Simulation summary

With r2SCAN+rVV10, we obtain for Y2CH2 (space group P-3m1) a calculated energy band gap of 0.00 eV.